Simulation summary

rev-vdW-DF2 run on Q³ α-cristobalite SiO2(101) surface (4.9 SiOH nm⁻²), band of the O-H stretch of weakly hydrogen-bonded OH bonded to Si (one mode per cell) at the reacting site before the step O-H* + RuCp2 → O-Ru(C5H5)* + CpH, A_cell = 1.6 nm² finished: average length of the bonds undergoing the stretching vibration = 0.981 Å
r2SCAN+rVV10 run on β-Si3N4(0001) with 6.0 NH2/nm² and 6.0 NH/nm², band of the antisymmetric C-H stretch of CH3 bonded to Si (4 modes per cell) at the reacting site after the step N-H* + SiMe3Cl → N-SiMe2Cl* + CH4, A_cell = 1.5 nm² (remark: the product may have lower forms) finished: average length of the bonds undergoing the stretching vibration = 1.093 Å, Cartesian interatomic force constant along the bond = 30.2 eV/Å²
rev-vdW-DF2 run on Si(100)-(2×1) with the dangling bond of each dimer atom saturated by H, band of the N-C stretch of CH3 bonded to N (mixed with the C-C stretch of CH3 bonded to C; 2 modes per cell) at the reacting site after the step Si-H* + Hf(NEtMe)4 → Si-Hf(NEtMe)3* + HNEtMe, A_cell = 1.2 nm² (remark: the product may have lower forms) finished: average length of the bonds undergoing the stretching vibration = 1.460 Å
GGA-PBEsol run on AlN(0001) with 0.75 ML NH2 and 0.25 ML NH3 on the top-layer Al atoms, band of the Al-N stretch of NH3 bonded to Al (mixed with the motion of the slab's own bonds; wag of NH2 bonded to Al; 4 modes per cell), A_cell = 1.0 nm² (remark: the slab has an unscreened polarization field) finished: average length of the bonds undergoing the stretching vibration = 1.931 Å
r2SCAN+rVV10 run on clean Si0.5Ge0.5(001)-2×1, band of the symmetric Si-Cl stretch of Cl bonded to Si (mixed with the Si-Si stretch of SiH bonded to two Cl and Si; one mode per cell) at the reacting site after the step SiH2Cl2(g) → SiHCl2* + H* (at the two atoms of one dimer (bare Si and bare Si)), A_cell = 2.5 nm² (remark: the product may have lower forms) finished: average length of the bonds undergoing the stretching vibration = 2.056 Å, Cartesian interatomic force constant along the bond = 14.4 eV/Å², band composition (share of the assigned motion) = 50 %
GGA-PBEsol run on hydroxylated monoclinic HfO2(-111) slab carrying 2.3 bridging and 2.3 terminal OH groups per square nanometer, band of the O-H stretch of OH bonded to two Hf (the higher in wavenumber of 2 such; one mode per cell) at the reacting site after the step O-HfCl3* + H2O → O-HfCl2(OH)* + HCl (earlier: HfCl4 binds at O-H and loses Cl as HCl), A_cell = 1.3 nm² (remark: the product may have lower forms) finished: average length of the bonds undergoing the stretching vibration = 0.975 Å
r2SCAN+rVV10 run on amorphous Ta2O5 with 4.7 OH/nm², band of the Ta-O stretch of OH bonded to Ta (mixed with the bend of OH bonded to Ta; the lower in wavenumber of 2 such; one mode per cell), A_cell = 1.3 nm² (remark: one small patch, and a learned potential made the glass) finished: average length of the bonds undergoing the stretching vibration = 1.975 Å, Cartesian interatomic force constant along the bond = 13.8 eV/Å²
rev-vdW-DF2 run on hydroxylated MgO(111), with 13.1 bridging OH per nm², band of the symmetric Si-C stretch of CH3 bonded to Si (one mode per cell) at the reacting site after the step O-H* + SiMe3(NMe2) → O-SiMe3* + HNMe2, A_cell = 0.9 nm² (remark: the product may have lower forms) finished: average length of the bonds undergoing the stretching vibration = 1.902 Å
r2SCAN+rVV10 run on Ge(100)-(2×1) with 0.5 ML OH and 0.5 ML H (one of each on every dimer, OH all on one side of the row), band of the antisymmetric C-H stretch of CH3 bonded to Si (6 modes per cell) at the reacting site after the step O-H* + SiMe3(NMe2) → O-SiMe3* + HNMe2, A_cell = 1.3 nm² (remark: the product may have lower forms) finished: average length of the bonds undergoing the stretching vibration = 1.094 Å, Cartesian interatomic force constant along the bond = 30.0 eV/Å²
GGA-PBEsol run on clean Si0.75Ge0.25(001)-2×1, band of the Si-H stretch of SiH bonded to two Cl and Si (one mode per cell) at the reacting site after the step SiH2Cl2(g) → SiHCl2* + H* (at the two atoms of one dimer (bare Si and bare Si)), A_cell = 2.4 nm² (remark: the product may have lower forms) finished: average length of the bonds undergoing the stretching vibration = 1.496 Å
GGA-PBEsol run on hydroxylated wurtzite ZnO(10-10) surface with 3.0 terminal OH, 3.0 bridging OH and 3.0 adsorbed H2O per nm², band of the symmetric O-H stretch of hydrogen-bonded OH2 bonded to Zn (4 modes per cell), A_cell = 1.3 nm² finished: average length of the bonds undergoing the stretching vibration = 1.025 Å
r2SCAN+rVV10 run on pristine α-Al2O3(0001), band of the antisymmetric Si-C stretch of CH3 bonded to Si (mixed with the rock of CH3 bonded to Si; one mode per cell) at the reacting site after the step SiMe3(NMe2) → SiMe3* + NMe2*, A_cell = 1.4 nm² (remark: the product may have lower forms) finished: average length of the bonds undergoing the stretching vibration = 1.863 Å, Cartesian interatomic force constant along the bond = 14.8 eV/Å², band composition (share of the assigned motion) = 43 %